β-Si3N4(0001) with 6.0 NH2 and 6.0 NH per nm², band of the wag of NH2 bonded to Hf and Si (one mode per cell) at the reacting site after the step N-H* + Hf(NMe2)4 → N-Hf(NMe2)3* + HNMe2, 1.5 nm² cell | r2SCAN+rVV10 (remark: such values missed their lab check in r2SCAN+rVV10; the product may have lower forms) | harmonic frequency 835 1/cm
Si(100)-(2×1), with one NH2 and one H on each dimer, and every NH2 on the same side of the row, band of the bend of SiH bonded to three Si (8 modes per cell), 1.2 nm² cell | DFT (PBEsol) | intensity-weighted mean harmonic frequency 580 1/cm
α-cristobalite SiO2(101) with 4.9 NH2 per nm², band of the C-H stretch of CH3 bonded to N (the lower in wavenumber of 2 such; one mode per cell) at the reacting site after the step N-H* + Hf(NEtMe)4 → N-Hf(NEtMe)3* + HNEtMe, 1.6 nm² cell | DFT (PBEsol) (remark: such values missed their lab check in r2SCAN+rVV10; one of several forms of this termination; the product may have lower forms) | harmonic frequency 2843 1/cm